Simulation summary

Formula & Space group & Case & Theory & Result \\
\hline
Sn₄FeY₂ & Amm2 & - & r2SCAN meta-GGA & magnetic moment 0.0 μB per atom \\
LaFe4Al8 & P1 & double counting: fixed, kelvin: 600 & PBEsol+DMFT at 600 K with a fixed double counting, paramagnetic & instantaneous local moment by DMFT 2.37 μB \\